Computed values

Calculations on neutral H at an interstitial site (H_i) in ZrTa2C3 [C2/c] (36-atom supercell) with r2SCAN yield an electronic density of states near the Fermi level (within about 0.4 eV) of 0.262 states/eV per atom. With WC, we obtain for WMoIrRh [Pmmm] an electronic density of states near the Fermi level (within about 0.4 eV) of 0.577 states/eV per atom. Calculations on Ta3W2Mo [Pm] with PBEsol yield an electronic density of states near the Fermi level (within about 0.4 eV) of 0.726 states/eV per atom. With HSE06, we obtain for Ga substituting for Al (site 1 of 2) in TiCoAl [P63/mmc] (1 in 12) (remark: doubtful: the average over energy may be far from the value at the Fermi level itself, and can even change the other way) an electronic density of states near the Fermi level (within about 0.4 eV) of 0.194 states/eV per atom. With AM05, we obtain for Nb3Mo [Fm-3m] an electronic density of states near the Fermi level (within about 0.4 eV) of 1.115 states/eV per atom. With SG4, we obtain for a neutral missing Mo atom (v_Mo) (site 2 of 2) in Nb2Mo3N5 [P-6m2] (40-atom supercell) an electronic density of states near the Fermi level (within about 0.4 eV) of 0.419 states/eV per atom. With vdW-DF-cx, we obtain for MoIr6Ga [P4/mmm] an electronic density of states near the Fermi level (within about 0.4 eV) of 0.635 states/eV per atom. Calculations on a neutral missing Ca atom (v_Ca) (next to 6 Ca and 9 Ga) in Ca3Ga5 [P2_1/m] (32-atom supercell) with PBEsol yield an electronic density of states near the Fermi level (within about 0.4 eV) of 0.373 states/eV per atom. Calculations on Hf incorporated on the Zr sublattice (Hf_Zr) (next to 6 N) in Zr3Ti3C2N4 [Pmm2] (Hf doping level: 16.7%) with HSE06 yield an electronic density of states near the Fermi level (within about 0.4 eV) of 0.261 states/eV per atom. With r2SCAN, we obtain for Pb incorporated on the Ag sublattice (Pb_Ag) (10-fold site) in CaAg6Ga4 [P-6m2] (1 in every 18 substituted) an electronic density of states near the Fermi level (within about 0.4 eV) of 0.318 states/eV per atom. With r2SCAN, we obtain for Pt incorporated on the Co sublattice (Pt_Co) (site 3 of 5) in Co5Pd4Ni [P3m1] (Pt doping level: 20%) an electronic density of states near the Fermi level (within about 0.4 eV) of 0.897 states/eV per atom, a spin polarisation near the Fermi level of -65.14 %, a M_tot per cell of 10.24 μ_B and a highest spin magnetic moment among all atomic sites of 2.184 μ_B. With r2SCAN, we obtain for Mo incorporated on the Mn sublattice (Mo_Mn) in Mn3Co [P6_3/mmc] (1 in every 18 substituted) an electronic density of states near the Fermi level (within about 0.4 eV) of 1.102 states/eV per atom. With PBEsol, we obtain for neutral Rh on the Nb site (Rh_Nb) (8-fold site) in Nb6WRh [I4/mmm] (32-atom supercell) an electronic density of states near the Fermi level (within about 0.4 eV) of 0.806 states/eV per atom. Calculations on a neutral Pt-on-Al antisite (5-fold site) in BaPtAl6 [P4/mmm] (32-atom cell) with HSE06 yield an electronic density of states near the Fermi level (within about 0.4 eV) of 0.279 states/eV per atom. Calculations on a neutral missing Ba atom (v_Ba) in BaNbNiAs2 [I-4m2] (25-atom supercell) with PBEsol yield an electronic density of states near the Fermi level (within about 0.4 eV) of 0.595 states/eV per atom. With HSE06, we obtain for Cl substituting for Br (site 3 of 4) in Sc7CBr12 [R3] (1 in 24) (remark: doubtful: the cells may differ in a second way, such as a distortion that only some of them made, so their differences needn't come from the stated change) an electronic density of states near the Fermi level (within about 0.4 eV) of 0.250 states/eV per atom. Calculations on vanadium incorporated on the Nb sublattice in NbNi9Cu2 [P4/mmm] (1 in every 4 substituted) with optPBE-vdW yield an electronic density of states near the Fermi level (within about 0.4 eV) of 1.173 states/eV per atom, a spin polarisation near the Fermi level of -31.30 %, a M_tot per cell of 10.26 μ_B and a highest spin magnetic moment among all atomic sites of 0.516 μ_B. With PBEsol, we obtain for MgAg5Zn [P4/mmm] an electronic density of states near the Fermi level (within about 0.4 eV) of 0.311 states/eV per atom. Calculations on Pb substituting for Co in CuCoGaO4 [Imma] (1 in 4) with HSE06 (remark: not the ground state) yield an electronic density of states near the Fermi level (within about 0.4 eV) of 0.085 states/eV per atom, a spin polarisation near the Fermi level of -81.18 %, a M_tot per cell of 15.02 μ_B and a highest spin magnetic moment among all atomic sites of 2.708 μ_B. Calculations on a neutral Sb interstitial (Sb_i) in InGaAl2Sb4 [P-42m] (32-atom supercell) with PBEsol yield an electronic density of states near the Fermi level (within about 0.4 eV) of 0.408 states/eV per atom. Calculations on S incorporated on the O sublattice (S_O) in HfZr3O [R-3m] (1 in every 7 substituted) with PBEsol yield an electronic density of states near the Fermi level (within about 0.4 eV) of 0.807 states/eV per atom. Calculations on Au incorporated on the Bi sublattice (Au_Bi) in Mg3Rh3Bi [R-3m] (1 in every 4 substituted) with r2SCAN+rVV10 yield an electronic density of states near the Fermi level (within about 0.4 eV) of 0.251 states/eV per atom. With HSE06, we obtain for Li incorporated on the Zn sublattice (Li_Zn) (site 3 of 3) in Sc4AuZn3 [P4/mmm] (1 in every 12 substituted) an electronic density of states near the Fermi level (within about 0.4 eV) of 0.452 states/eV per atom. Calculations on Sb substituting for As in Sc2PAs [P4/mmm] (1 in 8) with optB88-vdW yield an electronic density of states near the Fermi level (within about 0.4 eV) of 0.139 states/eV per atom. With MS-PBEl, we obtain for Au incorporated on the Pd sublattice (Au_Pd) (site 3 of 4) in WPd9Zn2 [P4/mmm] (Au doping level: 11.1%) an electronic density of states near the Fermi level (within about 0.4 eV) of 0.516 states/eV per atom. With r2SCAN+SOC, we obtain for a neutral H interstitial in Zr4NbN5 [R-3m] (30-atom cell) an electronic density of states near the Fermi level (within about 0.4 eV) of 0.314 states/eV per atom. With HSE03, we obtain for Hf substituting for W (site 1 of 2) in W3Mo3Al2 [Pmm2] (1 in 12) an electronic density of states near the Fermi level (within about 0.4 eV) of 0.334 states/eV per atom. With rSCAN, we obtain for In substituting for Sn (site 2 of 3) in Sn3Ge11 [R3m] (1 in 9) an electronic density of states near the Fermi level (within about 0.4 eV) of 0.097 states/eV per atom. Calculations on a neutral Y vacancy (12-fold site) in Y2Ge [P31m] (27-atom cell) with PBEsol yield an electronic density of states near the Fermi level (within about 0.4 eV) of 1.112 states/eV per atom. Calculations on Ta3Nb2C2N3 [P3m1] with r2SCAN yield an electronic density of states near the Fermi level (within about 0.4 eV) of 0.435 states/eV per atom. Calculations on Mo incorporated on the Fe sublattice (Mo_Fe) in Zr5Fe2Pd [I4/mcm] (1 in every 8 substituted) with AM05 yield an electronic density of states near the Fermi level (within about 0.4 eV) of 1.001 states/eV per atom. Calculations on a neutral missing N atom (v_N) (next to 3 Hf and 3 Y) in Y5Hf3N8 [R-3m] (32-atom supercell) with r2SCAN yield an electronic density of states near the Fermi level (within about 0.4 eV) of 0.218 states/eV per atom.